First-principles data

* AlH3Cl* + RhCl2* → AlH2Cl* + RhHCl2* on RhAl(110) (Al/Rh termination): harmonic transition-state theory on rev-vdW-DF2 (remark: this method missed its lab check on barriers; only an estimate, as no saddle converged; further bonds break past the saddle) log10 of the forward rate constant in s⁻¹ (200 °C, per site at unit coverages) 5.7, log10 of the forward rate constant in s⁻¹ (300 °C, per site at unit coverages) 6.9, log10 of the forward rate constant in s⁻¹ (400 °C, per site at unit coverages) 7.8, log10 of the backward rate constant in s⁻¹ (300 °C, per site at unit coverages) 4.3
* monoclinic hafnium(IV) oxide, Al–vacancy complex (AlHf–VO), charge +2, spin 1/2, on the O site with 3 Hf at a mean 2.08 Å, about C1 symmetry, nucleus: O with 1 Al at 1.86 Å and 1 Hf at 2.13 Å, with the most spin: HSE06 isotropic ¹⁷O hyperfine coupling a -53.3 MHz, axial ¹⁷O hyperfine coupling b (A∥ = a + 2b) -124 MHz, quadrupole coupling eQVzz/h of ¹⁷O -12.5 MHz, field-gradient asymmetry η 0.21, net spin on the atom (in its Voronoi cell) 0.810 electrons, net s spin on the atom (in its PAW sphere) 0.013 electrons
* amorphous InGaZnO4 of low density (4.75 g/cm³), In atom (bonded to 3 O and 1 H; to 4 O without the defect; 1.96 Å from the defect) at an O vacancy holding one H (charge -1; as H on metal; the missing O was bonded to 2 In and 1 Ga; nearest metals Ga at 1.9 Å, In at 2.0 Å, In at 3.1 Å, Zn at 3.1 Å and In at 3.8 Å): HSE06 on r²SCAN geometries (remark: such values missed their lab check, which had only other elements; a learned potential made the glass; it may ionize in a larger cell; metals trap two of the electrons, and in HSE06 such forms are almost never as stable as charge +1) quadrupole coupling C_Q of ¹¹⁵In 345 MHz
* amorphous In-Ga-Zn-O (In:Ga:Zn = 1:3:6), Zn atom (bonded to 3 O; to 4 O without the defect; 2.88 Å from the defect) at interstitial H (charge -1; as a hydroxyl; nearest metals Zn at 2.5 Å, Ga at 2.5 Å, In at 2.6 Å, Zn at 2.6 Å and Zn at 2.9 Å): r2SCAN (remark: such values missed their lab check; a learned potential made the glass; metals trap two of the electrons, and in HSE06 such forms are almost never as stable as charge +1; includes a lasting rearrangement of the glass) quadrupole coupling C_Q of ⁶⁷Zn 20.9 MHz, field-gradient asymmetry η 0.61
* pristine NiSi(010) in the Pnma setting with b as the smallest lattice parameter, surface Si atom (bonded to 4 Ni and Si, and to O of the adsorbate; level with the adsorbate-free surface's top heavy atom) beside intact adsorbed EtCOOH, surface coverage 0.89 nm⁻²: r²SCAN+rVV10 (remark: the thin slab distorts; the surface is metastable, as it has a lower form; at best metastable, as a reacted form is lower; a bond of the surface opens) shortest bond length Si-Ni 2.27 Å, longest bond length Si-Ni 2.36 Å, bond length Si-Si 2.59 Å, bond length Si-O (to the adsorbate) 1.69 Å
* hydroxylated α-cristobalite SiO2(101) (4.9 single silanols/nm²), reaction O-[C3H9Si]* + Ru(EtCp)2 → O-Ru(EtCp)* + [C3H9Si]EtCp (Ru(EtCp)2 = bis(ethylcyclopentadienyl)ruthenium) at a full inhibitor layer of (dimethylamino)trimethylsilane (bound by SiMe3(NMe2) + H* → SiC3H9* + C2H7N; 2.5 per nm²), less one molecule per cell,, 1.63 nm² slab cell, gas phase at 10 Pa: transition-state theory on rev-vdW-DF2//r²SCAN+rVV10 (remark: not checked against measurements; a higher saddle may lie on the way; from a constrained structure, not a true saddle; with estimated vibrations) log10 of the rate constant of the reaction from the adsorbed state in s⁻¹ (250 °C) -23.3
* V_O+2H complex in a-InGaZnO (In:Ga:Zn = 3:1:1): HSE06 (remark: a learned potential made the glass; not checked against measurements; a larger cell would probably lower r2SCAN's barrier at most sites) standard deviation over sites of the lowest single-hop barrier (charge 0, from two H on metals to H2) 0.22 eV
* Ru(0001)-(2×2) with 0.25 ML of O in hcp sites, O atom (bonded to C, and to 2 Ru of the surface) of intact adsorbed HCHO, surface coverage 0.99 nm⁻²: RPBE ΔSCF on r²SCAN+rVV10 geometries core-level O 1s binding energy (from the Fermi level, calibrated to one measured line) 530.62 eV
* Cu2O(100) with 5.6 bridging OH/nm² (model of native copper oxide), TiCl4 adsorbed, 1.43 nm² slab cell, gas phase at 10 Pa: transition-state theory on r²SCAN+rVV10 (remark: not checked against measurements; includes a rearrangement of the surface) log10 of the equilibrium fractional coverage by the intact molecule, ignoring reactions (250 °C) -0.6
* an isolated pair of neutral Cs and W atoms, lowest electronic state found, relative to the separate atoms: scalar-relativistic PBE0 (remark: not checked against measurements; lacks spin-orbit coupling, which matters here) interaction energy (1.2 Å apart) 139.9 eV, interaction energy (1.3 Å apart) 94.15 eV, interaction energy (1.4 Å apart) 63.05 eV, interaction energy (1.5 Å apart) 42.34 eV, interaction energy (1.6 Å apart) 28.49 eV, interaction energy (1.8 Å apart) 12.62 eV
* the gas-phase dissociative ionization e⁻ + SiF3Br → SiF3⁺ + Br + 2 e⁻: B2GP-PLYP-D3(BJ)//ωB97X-D3(BJ) (remark: not checked against measurements) thermochemical threshold energy at 0 K 13.28 eV
* beta-Si3N4 (0001) surface, 6.0 NH2/nm² + 6.0 NH/nm², reaction N-AlMeCl* + NH3 → N-AlCl(NH2)* + CH4 (co-reactant's ligand exchange; following N-H* + AlMe2Cl → N-AlMeCl* + CH4; the grafted Al is bonded to one N and two NH2 of the surface), slab model with a 1.50 nm² lateral cell: r²SCAN+rVV10 (remark: not checked against measurements) adsorption energy before reaction (negative if bound) -0.39 eV, reaction energy (from the separated reactants to the separated products) -1.02 eV, reaction energy (from the separated reactants to the adsorbed products, before desorption) -1.19 eV, desorption energy of the gaseous product 0.17 eV
* bare Cu(111) slab, reaction HfCl4 → HfCl3* + Cl* at a full inhibitor layer of pyrrole (bound by pyrrole → C4H4N* + ½ H2; 4.0 per nm²), less one molecule per cell,, 1.48 nm² slab cell, gas phase at 10 Pa: transition-state theory on rev-vdW-DF2//r²SCAN+rVV10 (remark: not checked against measurements; an unconfirmed saddle; the inhibitors move aside, over an unknown barrier; with estimated vibrations) Arrhenius activation energy of the reaction from the adsorbed state (250 °C) 1.14 eV, log10 of the rate constant of the reaction from the adsorbed state in s⁻¹ (250 °C) 2.1, log10 of the reverse rate constant in s⁻¹ (250 °C) 5.7, log10 of the forward rate per site in s⁻¹, ignoring the reverse reaction (250 °C) 2.1
* polar o-phase of Hf0.5Zr0.5O2 (Pca2_1) with Si substituting 6.25% of the cations and 3.12% of the O sites left vacant without charge compensation, at zero stress, single quasirandom Hf15Zr15Si2O62 supercell without domain walls, tensor axes: 1 long axis, 3 along P (P = 0 in fluorite): PBEsol (remark: not checked against measurements; the polar phase is strongly distorted) elastic constant C44 71 GPa, elastic constant C55 35 GPa, elastic constant C66 85 GPa
* gaseous TaF(OH), name: fluoro(hydroxo)tantalum: B2GP-PLYP-D3(BJ)//ωB97X-D3(BJ) (remark: not checked against measurements; a ground state's spin is unsure) vertical ionization energy 7.58 eV, adiabatic ionization energy 7.29 eV, vertical electron affinity 0.98 eV, adiabatic electron affinity 1.00 eV, anion vertical detachment energy 1.03 eV
* sandwich of non-crystalline HfO2 between TiN(001) slabs (oxygen content raised by 5.2 atoms per nm²), added Cl atom (bonded to 4 Ti at 2.40 to 2.55 Å and 1 Hf at 2.90 Å; in the electrode's outer plane) at Cl on N's site (in the electrode's outer plane) in a stack: r²SCAN ΔSCF (remark: atoms' shifts narrowly missed their lab check; one small model of the interface; the stack has a lower, rebuilt form; includes a wider rearrangement of the stack; atoms move off their sites; the oxide's binding energies are probably too high) core-level Cl 2p3/2 binding energy (from the Fermi level, calibrated to one measured line) 200.12 eV
* gas-phase dissociative electron attachment e⁻ + Nb(vinyl)Cl4 → Nb(vinyl)Cl3⁻ + Cl: B2GP-PLYP-D3(BJ)//ωB97X-D3(BJ) (remark: not checked against measurements) thermochemical threshold energy at 0 K 1.10 eV
* ScPtZn [Cmcm], at the r2SCAN equilibrium geometry, lattice constants ordered a < c < b: r²SCAN + SOC + Boltzmann transport with a constant mean free path (remark: not checked against measurements) transverse orbital magnetoresistance Δρ/ρ (averaged over three axes, with field times mean free path at 100 T nm) 1.3 %, transverse orbital magnetoresistance Δρ/ρ (averaged over three axes, with field times mean free path at 1000 T nm) 38 %, longitudinal orbital magnetoresistance Δρ/ρ (averaged over three axes, with field times mean free path at 100 T nm) 0.41 %, longitudinal orbital magnetoresistance Δρ/ρ (averaged over three axes, with field times mean free path at 1000 T nm) 13 %
* anatase TiO2, (112) film at -1% biaxial strain, space group C2/c, the ideal anatase cell's axes a ≤ b, single domain at 0 K and fixed strain: LDA (remark: the same calculation in r2SCAN+rVV10 missed its lab check) lowest principal static permittivity 26.6, middle principal static permittivity 50.1, highest principal static permittivity 53.5
* O⁻ formation from gas-phase TaO by electron attachment with loss of atomic Ta: ωB97M-V//ωB97X-D3(BJ) (remark: not checked against measurements; unsure, as CCSD(T) disagrees; includes a large, rough spin-orbit shift; an atom's spin-orbit lowering may be too small) thermochemical threshold energy at 0 K 6.21 eV
* amorphous Al2O3 with 7.2 OH per nm², surface O atom (bonded to H and Al, and to W of the adsorbate; 0.6 Å below the adsorbate-free surface's top heavy atom) beside reacted W(NtBu)2(NMe2)2 (turned into C12H31N4W (with H from the slab, on O)), coverage 0.45 per nm²: HSE06 ΔSCF on r²SCAN+rVV10 geometries (remark: its lab check passed, but had no case like this; one small patch, and a learned potential made the glass; the surface is metastable, as it has a lower form; other products may be lower) core-level O 1s binding energy (from the vacuum level of the adsorbate-free surface, calibrated to one measured line) 537.15 eV, core-level O 1s binding-energy shift (relative to the substrate's own line) 1.15 eV
* non-crystalline In-Ga oxide of metal composition In:Ga = 1:5, O atom (bonded to 1 In and 2 Ga; 2.77 Å from the defect) at an O vacancy (charge +2; the missing O was bonded to 3 Ga; nearest metals Ga at 1.7 Å, Ga at 2.1 Å, Ga at 2.2 Å, Ga at 2.4 Å and Ga at 3.2 Å): r2SCAN (remark: such values missed their lab check; a learned potential made the glass) quadrupole coupling C_Q of ¹⁷O 4.12 MHz, field-gradient asymmetry η 0.63
* a Si dangling bond (backed by two Ge and one Si) near the interface of HfO2/SiO2 on Si0.75Ge0.25(001) strained to Si, 0.6 Å into the Si0.75Ge0.25 from interface 4, the lower (001) face of Si0.75Ge0.25 against SiO2, total charge 0, reaction: Si• + HCl → Si-Cl + H: r²SCAN+rVV10 + transition-state theory with a kT/h prefactor (remark: one path at one site in one model; a route with other bond changes is lower; the released atom ends up bonded, not free; not checked against measurements) log10 of the zero-point-corrected forward rate per second (at 125 °C) 9.7, log10 of the zero-point-corrected forward rate per second (at 400 °C) 11.2, log10 of the zero-point-corrected reverse rate per second (at 125 °C) 3.7, log10 of the zero-point-corrected reverse rate per second (at 400 °C) 7.7
* an As dangling bond (backed by two Ga and one As) near the interface of Al2O3 on As-terminated GaAs(001), 1.2 Å into the GaAs from interface 2, the lower As-terminated (001) face of GaAs against Al2O3: HISS (remark: one site in one model; shallow levels aren't counted) stable charge across the gap of GaAs -1 e